Simulation summary

When a surface Ti atom (bonded to 5 N, and to O of the adsorbate; level with the adsorbate-free surface's top heavy atom) beside intact adsorbed N2O on bare TiN(100) (coverage 0.86 per nm²) is calculated with PBEsol ΔSCF on r2SCAN+rVV10 geometries (remark: its lab check passed, but had no case like this; at best metastable, as a reacted form is lower), the Ti 2p3/2 relative binding energy (substrate line set to zero) is 0.33 eV. When a surface Ti atom (bonded to 8 Si, and to Cl of the adsorbate; 0.1 Å above the adsorbate-free surface's top heavy atom; one of 2 alike) beside intact adsorbed ZrCl4 on clean (001)-oriented C54 TiSi₂ surface (θ = 0.64 nm⁻²) is calculated with r2SCAN ΔSCF on r2SCAN+rVV10 geometries (remark: its lab check passed, but had no case like this; the thin slab distorts; the surface is metastable, as it has a lower form; partly dissociated, with a bond stretched by over 18%), the Ti 2p3/2 relative binding energy (substrate line set to zero) is 0.76 eV, the initial-state contribution to the Ti 2p3/2 core-level shift relative to the substrate peak is 1.10 eV and the relaxation contribution to the Ti 2p3/2 chemical shift with respect to the substrate peak is -0.34 eV.